Simulation summary

* tetragonal ZnCu2CaBa2O6 (P4/mmm), evaluated at temperature T = 300 K: r²SCAN lattice thermal conductivity within one 100 nm grain (a) 3.6 W/(m K), lattice thermal conductivity within one 100 nm grain (b) 3.6 W/(m K), lattice thermal conductivity within one 100 nm grain (c) 1.2 W/(m K)
* cubic perovskite strontium metasilicate, mobile electrons: r2SCAN + spin-orbit coupling Seebeck coefficient at 600 K (doping 1e+18 per cm³) -444 μV/K, Seebeck coefficient at 600 K (doping 1e+19 per cm³) -251 μV/K, Seebeck coefficient at 600 K (doping 1e+20 per cm³) -91 μV/K
* tetragonal Th2N2Te (I4/mmm): r2SCAN + spin-orbit coupling undoped Seebeck coefficient (900 K) 614 μV/K
* Y3Ni4B4C3 (I4/mmm): r²SCAN resistivity at 300 K (a) 29 μΩ cm, resistivity at 300 K (c) 54 μΩ cm
* orthorhombic ZnSiO3 (zinc metasilicate) (Ibam), mobile electrons: r2SCAN + spin-orbit coupling highest power factor over relaxation time (300 K) 2.8 ×10¹⁰ W/(m K² s), highest power factor over relaxation time (600 K) 7.7 ×10¹⁰ W/(m K² s), highest power factor over relaxation time (900 K) 14 ×10¹⁰ W/(m K² s)
* orthorhombic LiRb2AsO4 (Cmc2_1): HSE06 electronic permittivity 2.50, refractive index 1.58, birefringence 0.007, reflectance below the gap 0.051, electronic polarisability 10.6 Å³ per formula unit
* tetragonal NaS2 (disodium tetrasulfide) (I-42d): r²SCAN calculated band gap 2.28 eV
* Ag2CdGeS4 (Pna21), electrons: r2SCAN + spin-orbit coupling Seebeck coefficient at 600 K (doping 1e+18 per cm³) -363 μV/K, Seebeck coefficient at 600 K (doping 1e+19 per cm³) -179 μV/K, Seebeck coefficient at 600 K (doping 1e+20 per cm³) -59 μV/K
* orthorhombic Ti2MnO5 (Cmcm), evaluated at temperature T = 300 K: r2SCAN+U frequency below which heat is carried (50%) 78 cm-1, frequency below which heat is carried (90%) 285 cm-1
* Ca4LaO(BO3)3 (Cm): r²SCAN (remark: signs depend on the cell's orientation) second-harmonic coefficient (d12) 1.68 pm/V, second-harmonic coefficient (d32) 1.16 pm/V, second-harmonic coefficient (d13) -1.07 pm/V, second-harmonic coefficient (d33) -0.77 pm/V, second-harmonic coefficient (d31) -0.37 pm/V, second-harmonic coefficient (d11) -0.04 pm/V
* orthorhombic RhPtCuS4 (Imma): r²SCAN cohesive energy with spin-orbit coupling 4.27 eV/atom
* orthorhombic chromium(III) molybdate: r2SCAN+U and HSE06 highest polar longitudinal frequency 1013 cm-1
* trigonal CrCoCu2O4 (P-3m1): r2SCAN+U mean phonon frequency (Cu) 170 cm-1, mean phonon frequency (Co) 344 cm-1, mean phonon frequency (Cr) 331 cm-1, mean phonon frequency (O) 537 cm-1
* triclinic K2Co(SeO4)2·2H2O (P-1): r2SCAN+U vibrational free energy (50 K) 119 meV/atom, vibrational free energy (100 K) 117 meV/atom, vibrational free energy (200 K) 107 meV/atom, vibrational free energy (298 K) 89 meV/atom, vibrational free energy (600 K) 6 meV/atom, vibrational free energy (1000 K) -155 meV/atom
* orthorhombic WTe2 (tungsten telluride) (Pmn2_1): r2SCAN + spin-orbit coupling (remark: The undoped crystal's own electrons and holes change the coefficient by 10 μV/K or more up to 10²⁰ per cm³ at 300 K, up to 10²¹ at 600 K and up to 10²¹ at 900 K, and the second set's often at heavier doping and lower temperature too. Those values, of which some even have their sign reversed, hang on the overlap, and on giving electrons and holes the same relaxation time. r2SCAN can close a real gap. HSE06 gives these bands no gap) undoped Seebeck coefficient with scattering by density of states (300 K) -65 μV/K, undoped Seebeck coefficient with scattering by density of states (600 K) -75 μV/K, undoped Seebeck coefficient with scattering by density of states (900 K) -60 μV/K
* gamma-iron(III) oxide-hydroxide (Cmc2_1): r2SCAN+U+rVV10 spontaneous polarisation 21.9 μC/cm², switching barrier upper bound 30.0 meV/atom, polar well depth upper bound 30.0 meV/atom, ideal switching field upper bound 36.9 MV/cm, non-polar reference's energy above the crystal 30.0 meV/atom
* hexagonal TbLiGe (P-62m), mobile electrons: HSE06 Seebeck coefficient at 300 K (doping 1e+18 per cm³) -41 μV/K, Seebeck coefficient at 300 K (doping 1e+19 per cm³) -45 μV/K, Seebeck coefficient at 300 K (doping 1e+20 per cm³) -41 μV/K, Seebeck coefficient at 300 K (doping 1e+21 per cm³) -10 μV/K
* tetragonal TaScPtO6 (P4_2nm): r²SCAN static dielectric constant 18.7
* cubic RhSbS (P2_13), evaluated at temperature T = 600 K: r²SCAN median free path (heat carriers) 57 nm, median speed (heat carriers) 2.9 km/s, median lifetime (heat carriers) 18 ps
* orthorhombic Ti2CaO4 (Cmcm): r2SCAN+U mean on site force constant (Ca) 155 N/m, mean on site force constant (Ti) 263 N/m, mean on site force constant (O) 185 N/m
* monoclinic Zn2TeSe (Cm): r²SCAN (remark: signs depend on the cell's orientation) second-harmonic coefficient (d11) 38.9 pm/V, second-harmonic coefficient (d32) -30.9 pm/V, second-harmonic coefficient (d13) -21.9 pm/V, second-harmonic coefficient (d33) 17.6 pm/V, second-harmonic coefficient (d31) 15.3 pm/V, second-harmonic coefficient (d12) -14.3 pm/V
* perovskite SrHfS3 (Pnma), at 600 K: r²SCAN lattice thermal conductivity within one 100 nm grain (a) 1.1 W/(m K), lattice thermal conductivity within one 100 nm grain (b) 1.1 W/(m K), lattice thermal conductivity within one 100 nm grain (c) 0.93 W/(m K)
* cubic Au3La3Sb4 (I-43d): r2SCAN+rVV10 and r2SCAN electron Frohlich coupling 0.150, electron polaron binding 2.1 meV, electron polaron mass 0.32 m_e, hole Frohlich coupling 0.263, hole polaron binding 3.7 meV, hole polaron mass 1.2 m_e
* trigonal BaNiP2O8 (P-3), evaluated at temperature T = 300 K: r2SCAN+U lattice thermal conductivity 4.8 W/(m K), isotopically pure lattice thermal conductivity 4.8 W/(m K), lattice thermal conductivity in 100 nm grains 3.5 W/(m K), lattice thermal diffusivity 2.2 mm²/s, isochoric heat capacity 2.23 MJ/(m³ K), heat capacity weighted anharmonic linewidth percent of frequency 2.0